Hf2V2Rh (space group I4/mmm) by DFT-r2SCAN -> N(EF) with SOC 0.76 per eV per atom, atomisation energy per atom including spin-orbit effects 5.71 eV/atom
NaCa2ScCl8 (space group P2/m, No. 10) by r2SCAN+rVV10 -> mean Na Bader volume 9.2 Å^3, mean Ca Bader volume 13.2 Å^3, mean Sc Bader volume 9.7 Å^3, mean Cl Bader volume 32.9 Å^3
LiAcSbH (space group P3m1, No. 156) by DFT-r2SCAN -> mean Bader charge on lithium atoms 0.85 e, mean Bader charge on actinium atoms 1.81 e, mean Bader charge on antimony atoms -1.91 e, mean Bader charge on hydrogen atoms -0.75 e
Ta4CoRh5 (space group P-1, No. 2) by DFT-r2SCAN -> volume per atom 15 Å³/atom